First-principles data

Within r2SCAN meta-GGA, NbAcBa₂O₆ (Fm-3m, no. 225) is found to have an E_form of -3.21 eV per atom.

ZnPtO2 (P42/mmc) was studied in HSE06 hybrid DFT, where its calculated E_g^dir equals 2.31 eV.

Pt₂SBr₂ (I-4m2, no. 119) was studied in HSE06+D3, where its V/N equals 22.2 Å3/atom.

LaTh2O4N (Imm2) was studied in r2SCAN meta-GGA, where its E_form equals -3.48 eV per atom.

Within GGA-PBE, IrSi₂ (Fm-3m, no. 225) is found to have a magnetic moment of 0.00 Bohr magnetons per atom.

alpha-Hg2MoO4 (C2/c) was studied in r2SCAN meta-GGA, where its E_form equals -1.39 eV per atom.

Within r2SCAN meta-GGA, Ba2RuO3(BO3) (P-421m) is found to have a V/N of 13.1 Å3/atom.

Ba₂GeSe₄ (P2₁/m, no. 11) was studied in r²SCAN+rVV10, where its density equals 5.13 g/cm³, its formation energy ΔE_cp relative to the most competing phases equals -66 meV per atom and its crystal binding energy relative to isolated atoms equals 4.36 eV per atom.

Within r2SCAN meta-GGA, monoclinic BaBiO3 (C2/m) is found to have a density of 7.90 g/cm³ and a crystal binding energy relative to isolated atoms of 4.56 eV per atom. Measurements on BaBiO3 (orthorhombic) find a density of 7.88 g/cm³.

MnBO₃ (C2/c, no. 15) was studied in PBE+U, where its V/N equals 9.6 Å3/atom.

Within r²SCAN+U, chromic fluoride (I4₁32, no. 214) is found to have a calculated bandgap of 3.66 eV.

CsWOF5 (Imm2) was studied in HSE06+D3, where its E_form equals -2.73 eV per atom.

potassium tetrafluoroiodate(III) (P4/mmm, no. 123) was studied in PBE0, where its V/N equals 22.1 Å3/atom.

Within HSE06 hybrid DFT, CsAsTeO₆ (P4₁22, no. 91) is found to have a calculated E_g^dir of 2.03 eV.

Within GGA-PBE, FeCo2Si2 (I4/mmm) is found to have a V/N of 12.6 Å3/atom.

OsPtBa₂N₂ (P-3m1, no. 164) was studied in r²SCAN+rVV10, where its V/N equals 26.1 Å3/atom.